Q: What does B3LYP-D4/C-PCM with 12 explicit outer waters give for [Ru(C₂H₇NO)₂(H₂O)₂]3+ in water (octahedral, doublet, ligand bound by 2 alcohol OH and 2 amine N, protonated at coordinated alcohol O ×2; ligand, in any protonation state: ethanolamine) (remark: a structure keeps a stray imaginary mode)?
A: The mean bond length from Ru to the ligand's alcohol OH is 2.096 Å, the average Ru–N(amino) bond distance is 2.079 Å, the average ruthenium–water bond length is 2.043 Å, the number of hydrogen bonds donated to outer-sphere water molecules is 8 and the number of hydrogen bonds donated to the solute by outer-shell water molecules is 2.